At the Slack's formula on r2SCAN+U's elastic constants level, orthorhombic Ge1 Li2 Mn1 O4 (No. 31) shows a Slack-model lattice thermal conductivity κL at 300 K of 3.43 W/m-K.
At the r2SCAN+rVV10 level, trigonal Ir2 Sc3 (No. 164) shows a modulus of rigidity (G) of 44 GPa and a Young's modulus of elasticity of 118 GPa.
According to Boltzmann equation in the hybrid HSE06, with Ge's mass set to 47.9, monoclinic Ge1 O8 Ti3 (No. 10) (temperature: 300, grain: 20, mass of: Ge, mass: 47.9) has a direction-averaged κL (20 nm grains, 300 K, HSE06 phonon BTE, one element's mass modified) of 3.88 W/m-K.
According to DFT-HSE06, monoclinic Ca1 Mn4 O8 (No. 14) has a theoretical min. direct gap of 2.90 eV, a calculated density of 4.54 g cm⁻³ and an energy above the lowest-energy combination of other phases of -8 meV atom⁻¹.
According to DFT-r2SCAN, the (102) surface of BaAgO2 (P4/mmm) has a surface energy per unit area of 0.8 J/m^2.
At the DFT-HSE06 level, monoclinic P1 Sb1 Sn1 Zn1 (No. 9) shows a theoretical min. direct gap of 0.78 eV.
According to r2SCAN+rVV10, the (11-20) surface of InSbTe3 (R3m) has a surface energy per unit area of 0.4 J/m^2.
At the DFT-r2SCAN level, tetragonal Cu1 Zn1 Zr4 (No. 124) shows a net magnetization of 0.0 Bohr magnetons per atom.
According to DFT-r2SCAN, corundum-type Mg₄Nb₂O₉ has an incompressibility of 160 GPa.
According to DD-RSH-CAM with spin-orbit coupling, rhombohedral Al1 Se3 Y1 (No. 160) has a theoretical DD-RSH-CAM minimum direct gap minus fundamental gap of 0.00 eV.
At the DFT-r2SCAN level, the (100) surface of CdMn4Se8 (F-43m) shows a surface energy per unit area of 0.2 J/m^2.
According to the Bethe-Salpeter equation (on r2SCAN's bands), hexagonal strontium hexagallate (No. 194) has a S1 exciton binding energy (BSE) of 0.231 eV and an offset above S1 of the lowest singlet exciton that is not optically dark of 217 meV.
At the Ziman's formula (on r2SCAN's electron-phonon coupling, with PBEsol's spin-orbit correction) level, tetragonal In3 Pa1 Pd12 (No. 123) shows a (1/ρ)(dρ/dT) of the phonon-limited resistivity at 300 K in r2SCAN with any SOC correction of 0.350 % per K.
At the anisotropic Eliashberg theory in r2SCAN level, tetragonal Ca1 Mg4 Zn2 (No. 136) shows an anisotropic Eliashberg Tc (r2SCAN, with any spin-orbit correction) of 0.4 K.
At the r2SCAN+U level, trigonal manganese(II) antimonate(03-32) surface (No. 150) shows a surface energy per unit area of 1.3 J/m^2.
At the DFT-HSE06 level, delafossite CuInO2 (R-3m) shows an electron Fermi-surface complexity factor calculated with the HSE06 hybrid functional of 1, an effective mass m* of electrons along the axis of smallest mass from the HSE06 hybrid functional of 0.44 mₑ, a largest principal electron effective mass (HSE06) of 0.53 mₑ, an assured Fermi surface complexity factor for electrons from HSE06 of 1, an assured electron DOS mass mde calculated with the HSE06 hybrid functional of 0.46 mₑ and a minimum direct CB1–CB2 splitting near the CBM (HSE06, up to 5 eV) of 3.69 eV.
At the DFT-r2SCAN level, α-trigermanium tetranitride shows a lattice thermal conductivity along the a axis at 300 K from the Boltzmann transport equation with r2SCAN of 38.85 W/m-K, a lattice thermal conductivity along the b axis at 300 K (BTE, r2SCAN) of 38.85 W/m-K, a κL,c(300 K) from DFT (r2SCAN) + phonon BTE of 59.02 W/m-K, a phonon mean free path at 50% cumulative lattice thermal conductivity at 300 K (BTE, r2SCAN) of 348.2 nm, a lattice contribution to the thermal conductivity at 300 K (directional average, single isotope per element, r2SCAN + BTE) of 49.62 W/m-K and a 4-phonon to total scattering rate ratio for heat-carrying modes (phonon BTE, r2SCAN, 300 K) of 2.9 %.
At the DFT-r2SCAN level, the (023) surface of Hf3PtN (Cmcm) shows a surface energy per unit area of 2.2 J/m^2.
At the r2SCAN+rVV10 level, TlEr3Te2 (C2/m) shows an atomic volume of 28 Å³/atom.
According to DFT-r2SCAN, monoclinic Ac1 Ag1 Se2 (No. 14) has a calculated density of 7.52 g cm⁻³, an energy above the lowest-energy combination of other phases of -29 meV atom⁻¹ and a cohesive energy (E_coh) of 4.43 eV atom⁻¹.
At the DFT-r2SCAN level, Cu2In2Se3S (C2) shows a phonon thermal conductivity κph in the direction where it is highest, from the Boltzmann equation with r2SCAN at 300 K of 6.70 W/m-K.
According to anisotropic Eliashberg theory in r2SCAN, trigonal C3 Nb2 Zr1 (No. 164) (spin-orbit: if heavy) has an anisotropic Eliashberg Tc (r2SCAN, with any spin-orbit correction) of 8.5 K.
At the Boltzmann equation in r2SCAN+rVV10 level, tetragonal Cd2 In1 Li1 Te4 (No. 121) shows a wave-like tunneling fraction of the lattice thermal conductivity at 300 K from the Boltzmann transport equation with r2SCAN of 1.79 %, a max-to-min anisotropy ratio of the phonon thermal conductivity at 300 K from r²SCAN BTE calculations of 1.05, a worst-direction phonon thermal conductivity kph at 300 K (Boltzmann transport, r2SCAN) of 3.48 W/m-K, a mean phonon Γ/ω at 300 K (r2SCAN BTE) of 1.88 % and a κl,avg (300 K, phonon BTE, r2SCAN) of 3.54 W/m-K.
According to optB86b-vdW, tetragonal F1 Mg2 N1 (No. 141) has an E_f of -2.0 eV atom⁻¹.